Calculated properties

Compound & Symmetry & Case & Theory & Remark & Result & experimental value \\
\hline
CdCoBr$_{4}$ & - & free-standing 2D crystal, in-plane strain: -1%, biaxial & GGA-PBE & - & ionization potential 6.20 eV & - \\
Al3NPAs & P3m1 & - & GGA-PBEsol & - & density 3.165 g/cm³; mean distance to the nearest neighbour 2.149 Å; lattice constant a 3.654 Å; lattice constant c 9.114 Å; mean distance from the Al site to its first shell of neighbours 2.227 Å & - \\
ZrSn$_{3}$S$_{8}$ & R$\bar{3}$m & - & GGA-PBE & - & calculated band gap 0.65 eV & - \\
W$_{3}$MoS$_{4}$Se$_{4}$ & P3m1 & -2% biaxial strain parallel to (0001) & GFN1-xTB (tight binding) & - & mean electron mass 0.96 electron masses & - \\
YAg$_{2}$ & P6/mmm & lattice parameters set to YGa$_{2}$ values & GGA-PBEsol & - & mean distance to the nearest neighbour 2.648 Å; mean distance from the Ag site to its 3 nearest neighbours 2.402 Å & - \\
CoMnO3 & R-3 & +3% uniaxial strain along [0001], other dimensions held & GGA-PBEsol & - & net moment 0.00 μB per atom & unstrained CoMnO3 (ilmenite, R-3): saturation moment per atom 0.144 μB (extrapolated to 0 K and infinite field) \\
alumotantite (AlTaO$_{4}$) & - & - & PBE0@PBE & - & calculated smallest direct gap 5.926 eV & - \\
Fe$_{3}$Co$_{10}$Ni & P3m1 & - & GGA-PBE & - & net moment 1.65 μB per atom & - \\
Na$_{2}$CoGaO$_{4}$ & P$\bar{3}$m1 & - & LDA & - & mean electron mass 1.83 electron masses & - \\
SnGeSb$_{4}$Te$_{8}$ & Cm & +1% [001] uniaxial strain & GGA-PBEsol & doubtful: the gap is so narrow that the bands may be crossed or inverted & calculated smallest direct gap 0.148 eV & - \\
MgCdZnSe$_{3}$ & P3m1 & - & PBE+D3(BJ) & doubtful: it includes the strain energy of another functional's geometry & energy of formation -0.79 eV per atom & - \\
ordered InSe$_{0.875}$S$_{0.125}$ & P3m1 & - & PBE+D3(BJ) & - & lattice constant a 4.019 Å; lattice constant c 33.09 Å; density 5.395 g/cm³; mean distance to the nearest neighbour 2.646 Å; shortest distance from S to its first shell of neighbours 2.568 Å; longest distance from S to its first shell of neighbours 2.568 Å & - \\
RuIrGeSi & P4mm & +0.5% biaxial strain in the (001) plane & SevenNet-l3i5 (machine-learned potential) & without LO-TO splitting & top optical phonon 330 cm⁻¹ & - \\
ordered EuS$_{0.5}$Te$_{0.5}$ & P4/mmm & -2% [001] uniaxial strain & GGA-PBE & - & lattice constant a 4.403 Å; lattice constant c 6.107 Å; density 6.502 g/cm³; mean distance to the nearest neighbour 3.053 Å; shortest distance from Te to its first shell of neighbours 3.053 Å; longest distance from Te to its first shell of neighbours 3.113 Å & - \\
half-Heusler TiNiGe & F$\bar{4}$3m & - & LDA & without LO-TO splitting & top optical phonon 296 cm⁻¹ & - \\
MgRu2 & Fd-3m & - & GGA-PBEsol & without LO-TO splitting & top optical phonon 343 cm⁻¹ & - \\